Computed values

Within PBEsol+DMFT, rhombohedral Al7Nb6 (space group R-3m) is found to have a largest persistent d-electron local moment in the paramagnet of 0.155 μB, a maximum equal-time d-shell moment of 1.754 μB and a mass enhancement m*/m of 1.107.